Formula & Space group & Case & Theory & Result \\
\hline
La$_2$PtAl & Amm2 & - & DFT (r2SCAN) & elastic constant C$_{44}$ 15.1 GPa; elastic constant C$_{55}$ 2.0 GPa; elastic constant C$_{66}$ 18.0 GPa \\
K$_2$MgRh$_2$O$_6$ & R$\bar{3}$ & - & DFT (r2SCAN) & Curie point temperature 197 K; mean-field estimate of the ordering temperature 424 K; θ$_{CW}$ 424 K; spin-wave bandwidth 424 meV \\
CsC$_8$ & P6/mmm & - & DFT (r2SCAN) & visible light transmission (VLT) through a 10 nm film 95 %; width of the hyperbolic frequency range 0.87 eV; mean imaginary part of the interband dielectric function from 800 to 2500 nm 4.3 \\
Na3Ag2SbO6 & C2/m & 121Sb Mössbauer spectrum & DFT (r2SCAN) & chemical isomer shift of antimony with respect to InSb 7.29 mm/s; antimony nuclear quadrupole coupling e²Qq -3.82 mm/s; EFG V$_{zz}$ (Sb) 8.70 ×10²¹ V/m²; asymmetry parameter of the electric field gradient at Sb 0.19 \\
Y10Ge3As3 & P-62m & - & DFT (r2SCAN) & average volume per atom 24.6 Å³/atom \\
MnSe3O9 & Cc & - & r2SCAN+U & number of 3d electrons per manganese atom in filled states 5.1; occupied Mn 3d band center relative to the valence band maximum -1.84 eV; number of 4p electrons per selenium atom in filled states 1.7; occupied Se 4p band center relative to the valence band maximum -5.85 eV; number of 2p electrons per oxygen atom in filled states 4.8; occupied O 2p band center relative to the valence band maximum -3.32 eV \\
Cu$_7$Te$_4$ & P$\bar{3}$m1 & - & DFT (r2SCAN) & DOS(E$_F$) 0.27 per eV per atom \\
PdSiF$_6$ & R$\bar{3}$ & - & hybrid DFT (HSE06) & calculated energy gap 4.36 eV \\
La2Ni3Ir & R-3m & - & DFT (r2SCAN) & elastic constant C$_{11}$ 173 GPa; elastic constant C$_{12}$ 111 GPa; elastic constant C$_{13}$ 102 GPa; elastic constant C$_{33}$ 182 GPa; elastic constant C$_{44}$ 38.6 GPa; elastic constant C$_{14}$ 6.6 GPa \\
LiPbWF$_8$ & I$\bar{4}$ & - & r2SCAN+U & hole eff. mass (ab plane) 8.5 m_0; hole mass parallel to the c-axis 1.3 m_0 \\
KPbMgCl$_6$ & P$\bar{3}$1c & - & r2SCAN+rVV10 shifted to the HSE06 gap & n(E ⊥ c) at 589 nm 2.38; refractive index n$_c$ at 589 nm 2.18 \\
K2HfS3 & Cmcm & - & r2SCAN+rVV10 & formation energy per atom -1.72 eV/atom \\
Rb$_3$Tl$_3$CoF$_8$ & R$\bar{3}$m & - & hybrid DFT (HSE06) & calculated minimum direct band gap 3.75 eV; calculated E$_{gap}$ with SO coupling 3.54 eV \\
YScS & Pmmn & - & DFT (r2SCAN) & absorption cross section per unit volume of a small sphere in water from 400 to 700 nm 30 μm²/μm³; absorption cross section per unit volume of a small sphere in water from 700 to 1350 nm 7.7 μm²/μm³ \\
Mg2PdBi & P4/mmm & - & DFT (r2SCAN) & width of the hyperbolic frequency range 0.00 eV; mean imaginary part of the interband dielectric function from 800 to 2500 nm 50 \\
La$_4$RuIn$_2$ & P2$_1$/m & - & DFT (r2SCAN) & worst-axis ρ$_{0λ}$ 55.0 ×10⁻¹⁶ Ω m² \\